Simulation summary

We ran r2SCAN on SnC in R3m, rhombohedral (+1.5% isotropic strain within the (0001) plane) and found that its directional harmonic mean hole mass ⟨1/m$_h$*⟩⁻¹ is 0.158 m_0.
We ran PBE on SnC$_3$ in P$\bar{4}$m2, tetragonal (+1.6% [001] uniaxial strain) and found that its V/N is 10 Å3/atom.